Simulation summary

formula	theory	remark	atomic adsorption energy with respect to the isolated atom, once incorporated into or reconstructing the surface [eV]
one Rh adatom at the triangular-microfaceted B step of the Cu(111) surface	r2SCAN+rVV10	this method missed its lab check on metal adatoms; one such structure, met by chance	-5.135